First-principles data

Compound, System, Method, Remark, Equilibrium trap charge state with EF at Ev of a-InGaZn4O7 [e], Equilibrium charge state at EF = EC in a-InGaZn4O7 [e]
oxygen vacancy with incorporated nitrogen near the interface between amorphous HfO2 and the amorphous InGaZn4O7 beneath it, "depth in a-InGaZn4O7 = 2.7 Å, relative to interface 1", DFT-r2SCAN, one site in one model; shallow levels aren't counted; includes a wider rearrangement of the stack, 3, -1